At the DFT (r2SCAN) level, La2IrPtZn (P4/nmm, #129) shows a partial DOS of La 5d states at EF per eV and La atom of 0.54, a partial DOS of La 4f states at EF per eV and La atom of 0.051, a partial DOS of Ir 5d states at EF per eV and Ir atom of 0.11, a partial DOS of Pt 5d states at EF per eV and Pt atom of 0.15 and a partial DOS of Zn 3d states at EF per eV and Zn atom of 0.005. According to DFT (r2SCAN), Mn4AuGeN2 (P-6m2) has a Mn–N nearest-neighbor distance of 2.07 Å, a Mn–Ge nearest-neighbor distance of 2.66 Å and a Mn–Au nearest-neighbor distance of 2.80 Å. According to hybrid DFT (HSE06), NaSrAsO4 (Pnma, #62) has a theoretical minimum direct energy gap of 5.57 eV and a theoretical band gap including spin-orbit coupling of 5.57 eV. According to r2SCAN+U+rVV10, CrSn2F6 (C2/c) has an effective density of states for holes at T = 300 K of 9.6e+20 cm⁻³, an E(VB) − E(VB−1) in the spin channel of the valence-band maximum of 0.00 eV and an energy separation between the spin-up and spin-down valence-band maxima of 1.67 eV. According to DFT (r2SCAN), Sc2Rh2O7 (Fd-3m, #227) has a R(450 nm) of 25 %, a R(550 nm) of 21 %, a R(633 nm) of 18 % and a R(650 nm) of 18 %. At the DFT (r2SCAN) level, the 119Sn Mössbauer parameters of Nb5Sn (Cmmm, #65) shows a Sn IS vs. CaSnO3 or SnO2 of 1.47 mm/s, a Sn Mössbauer ΔEQ of 0.65 mm/s, an EFG Vzz (Sn) of -6.90 ×10²¹ V/m² and a Sn-site field-gradient asymmetry parameter of 0.91. At the DFT (r2SCAN) level, LiSrGe2 (Pnma, #62) shows a T_lum (film thickness 10 nm) of 40 %, a hyperbolic spectral bandwidth Δ(ħω) of 0.75 eV and a mean imaginary part of the interband dielectric function from 800 to 2500 nm of 5.2. At the r2SCAN+rVV10 level, Ba2HgSbP (P21/m, #11) shows a per-atom electron population of the occupied Ba(5p) states of 6.0, a barycentre of the filled part of the Ba 5p band referenced to the valence band edge Ev of -13.65 eV, a per-atom electron population of the occupied Hg(5d) states of 9.9, a barycentre of the filled part of the Hg 5d band referenced to the valence band edge Ev of -7.66 eV, a per-atom electron population of the occupied Sb(5s) states of 1.8 and a barycentre of the filled part of the Sb 5s band referenced to the valence band edge Ev of -9.00 eV. At the DFT (r2SCAN) level, Cu5Zn4In (P4/mmm) shows a C11 of 143 GPa, a C12 of 123 GPa, a C13 of 108 GPa, a C33 of 160 GPa, a C44 of 74.7 GPa and a C66 of 91.6 GPa. According to r2SCAN+U, Zn2CrTa2O8 (P-1, #2) has a V/N of 11.5 Å³ per atom. At the DFT (r2SCAN) level, MgRuIrO6 (P-31c) shows an incompressibility of 221 GPa. At the r2SCAN+rVV10 level, KAgZn2Cl6 (C2/c) shows an EFG Vzz (K) of 1.30 ×10²¹ V/m², a K-site field-gradient asymmetry parameter of 0.39, an absolute value of eQV_zz/h at the potassium nucleus of 1.89 MHz, a highest nuclear quadrupole resonance frequency of potassium of 0.969 MHz, an EFG Vzz (Ag) of -10.8 ×10²¹ V/m² and an Ag-site field-gradient asymmetry parameter of 0.03.